Simulation summary

RPA@r²SCAN run on CaB₂C₂ [No. 140] finished: E_f = -0.4 eV/atom
hybrid DFT (HSE06) run on Ba4Au3 [R-3m] (remark: doubtful: it includes the strain energy of another functional's geometry) finished: E_f = -0.6 eV/atom
PET-OMat-S (machine-learned potential) run on Mg₃Se₂Te [No. 9] finished: E_f = -1.1 eV/atom
MACE-MPA-0 (machine-learned potential) run on PbHgGe₄Se₄Te₂ [No. 8] finished: E_f = -0.2 eV/atom
DFT (r2SCAN) run on Sn₂Al₃RuY₃ [No. 189] finished: E_f = -0.8 eV/atom
rVV10 run on Bi₃SbGa₂Te₉ [No. 8], 2D form, thickness 1 layer finished: E_f = -0.1 eV/atom
DFT (r2SCAN) run on Ga₂Zn₂LaCa₂ [No. 166] finished: E_f = -0.5 eV/atom
DFT (r2SCAN) run on ordered Zr₀.₅Ti₀.₅As [No. 160] finished: E_f = -1.1 eV/atom
PET-MAD-S 1.6+D3(BJ) (machine-learned potential) run on InGaSeTe [P3m1], sheet, 1 layer finished: E_f = -0.4 eV/atom
MS-PBEl run on AlCuCr [No. 129] (remark: doubtful: it includes the strain energy of another functional's geometry) finished: E_f = -0.1 eV/atom
MACE-MPA-0 (machine-learned potential) run on KYSiS4 [P21] finished: E_f = -1.4 eV/atom
DFT (r2SCAN) run on Pt₅Ru₃ [No. 123] finished: E_f = 0.0 eV/atom
DFT (r2SCAN) run on Y₂Ba₂Te₃SeH₂ [No. 69] finished: E_f = -1.6 eV/atom
DFT (PBEsol) run on Sr₃NaSb₂H [No. 71] finished: E_f = -0.9 eV/atom
DFT (r2SCAN) run on IrRuBaAs₂ [No. 119] finished: E_f = -0.8 eV/atom
optB88-vdW run on Pd₂BaGe [No. 166] (remark: doubtful: it includes the strain energy of another functional's geometry) finished: E_f = -0.7 eV/atom